Computed values

| compound | system | method | change in the cell's outward dipole (with N in the top layer, and the Ge atom that it displaced as an adatom nearby, from the slab with N as an adatom) [e Å] |
|---|---|---|---|
| clean Si(001)-2×1, with its top layer of Ge | reaction N (adatom) + Ge (top layer) → N (top layer) + Ge (adatom) (incorporation of an adatom), simulation cell of area 2.36 nm² | r2SCAN+rVV10 | 0.07 |